With transition-state theory on optB88-vdW//r²SCAN+rVV10, we obtain for the reaction BuCCH → C6H9* + H* (by C-H scission; BuCCH = 1-hexyne) on amorphous HfO2 with 6.7 OH per nm² (1.19 nm² cell, gas at 10 Pa) (remark: r2SCAN+rVV10 missed its lab check on sticking probabilities; one patch of a glass that a learned potential made; with estimated vibrations) a log10 of the rate constant from the adsorbed state in s⁻¹ at 250 °C of -0.3. Calculations on the aqueous equilibrium [Zr(OH)4(H2O)2] + C5H8O2 ⇌ [Zr(C5H7O2)(OH)3(H2O)] + 2 H2O (ligand, in any protonation state: acetylacetonate) with PBE0-D3(BJ)/SMD//B3LYP-D4 with no outer waters (remark: not checked against measurements, and ωB97M-V/SMD's mean absolute error on binding constants is 8.1 log units) yield a log10 equilibrium constant (25 °C) of 9.7. Calculations on CO<sub>2</sub>(ads) → CO(ads) + O(ads) on Ru(0001) at an O precoverage of 9.8 nm⁻² (1.02 nm² cell) with harmonic transition-state theory on r²SCAN+rVV10//rev-vdW-DF2 (remark: the same calculation in rev-vdW-DF2 missed its lab check on clean surfaces' barriers) yield a log10(k<sub>1</sub>/s⁻¹), forward step, T = 200 °C of 2.9, a log10(k<sub>1</sub>/s⁻¹), forward step, T = 300 °C of 4.3, a log10(k<sub>1</sub>/s⁻¹), forward step, T = 400 °C of 5.3, a log₁₀(k_−1/s⁻¹), reverse step, per site with θ = 1 for each reacting adsorbate, T = 300 °C of 0.3 and a log10 γ (reaction probability per gas-phase collision with the surface, no blocking by the layer, 300 °C) of -7.5. Calculations on the 16-cation-layer free-standing (210) slab of NaCl-type MgO (Fm-3m) (bare) with r²SCAN+rVV10 (remark: this method missed its lab check) yield a percent change in the distance between cation planes 1 and 2 with respect to the bulk (counting inward from each surface and averaging the two) of 2.1 %, a percent change in the distance between cation planes 2 and 3 with respect to the bulk (counting inward from each surface and averaging the two) of -21.9 %, a percent change in the distance between cation planes 3 and 4 with respect to the bulk (counting inward from each surface and averaging the two) of 15.7 %, a percent change in the distance between cation planes 4 and 5 with respect to the bulk (counting inward from each surface and averaging the two) of -3.0 %, a percent change in the distance between cation planes 5 and 6 with respect to the bulk (counting inward from each surface and averaging the two) of -0.8 % and a percent change in the distance between cation planes 6 and 7 with respect to the bulk (counting inward from each surface and averaging the two) of 0.6 %. With DD-PBE0 on HSE06 geometries, we obtain for Mg on Si's site in 4H-SiC in P63mc (4H polytype, charge +1, spin 3/2, on the quasi-cubic site of Si, about C3v symmetry, nucleus: Mg with 4 C at 2.11 to 2.16 Å, part of the defect, 2.11 Å from the atom with the most spin) a C<sub>Q</sub>(²⁵Mg) of 2.76 MHz and a net unpaired spin inside the atomic Voronoi polyhedron of 0.144 electrons. With RPBE on r²SCAN geometries, we obtain for shear displacement by [010] across the (101) plane in nickel monosilicide (NiSi) in Pnma (between atomic planes 1.36 Å apart, axes b < a < c) (remark: not checked against measurements) a γ<sub>us</sub> (normal relaxation only) of 1362 mJ/m². Calculations on the etch step *OH + *OH → *O + H2O(g) (H2O forming from OH and a neighbouring OH; once the site has reacted with 2 HF) on bare (0001) surface of α-Al<sub>2</sub>O<sub>3</sub> (1.37 nm² cell) with RPBE//r²SCAN+rVV10 (remark: not checked against measurements; the initial surface may have a lower form) yield an activation energy of 1.15 eV and an energy barrier of the back reaction from the adsorbed products of 0.04 eV. Calculations on TaI<sub>3</sub> on the Al-terminated (110) surface of Al<sub>3</sub>Ta with optB88-vdW//rev-vdW-DF2 (remark: the same calculation in rev-vdW-DF2 missed its lab check) yield a ΔE<sub>ads</sub> (negative for stable adsorption) of -4.62 eV and an E<sub>f</sub> [reference phases: Ta(s), HI(g), H<sub>2</sub>(g)] of -4.47 eV. With scalar-relativistic ωB97M-V, we obtain for the Ir + Tl system (two neutral atoms in free space) (lowest electronic state found, head-on collision, by centre-of-mass energy) (remark: not checked against measurements; lacks spin-orbit coupling, which matters here) a r<sub>min</sub> at 1 eV of 2.062 Å, a r<sub>min</sub> at 3 eV of 1.968 Å, a r<sub>min</sub> at 10 eV of 1.795 Å, a r<sub>min</sub> at 30 eV of 1.567 Å and a r<sub>min</sub> at 100 eV of 1.293 Å. Calculations on the reaction Si-CH3 + HF → Si-F + CH4 of one molecule with one Si-CH3 bond in organosilicate glass (SiCOH) with one methyl group to three Si (modelled as Si30C10O55H30) (at one 1.84 Å bond picked for a low transition state, with the attacked Si bonded to 3 O and 1 C, and the leaving C to 3 H and 1 Si at angles of 110°, 111° and 112° to the bond) with r²SCAN on r²SCAN+rVV10 geometries (remark: the same calculation in r2SCAN+rVV10 missed its lab check on reaction energies; the glass is a bond-switching model) yield an E(reacted glass) + E(gas-phase by-product) − E(pristine glass) − E(gas-phase reactant) of -1.77 eV. Calculations on Mo(cyclo[CCHCHCHCHCH])(C6H6) adsorbed on Si-terminated Mo5Si3(110) with rev-vdW-DF2 (remark: this method missed its lab check) yield an E<sub>f</sub> [reference phases: Mo(s), CH<sub>4</sub>(g), H<sub>2</sub>(g)] of 11.68 eV. Calculations on Al(CH<sub>3</sub>)<sub>2</sub>Cl adsorbed on the Mo(110) surface with detailed balance with unit sticking on optB88-vdW//rev-vdW-DF2 (remark: the same calculation in rev-vdW-DF2 missed its lab check on binding energies; some starts fell apart, so it may be short-lived) yield a log₁₀ of the desorption rate coefficient in s⁻¹ at 200 °C of -2.1, a log₁₀ of the desorption rate coefficient in s⁻¹ at 300 °C of 1.4 and a log₁₀ of the desorption rate coefficient in s⁻¹ at 400 °C of 3.9.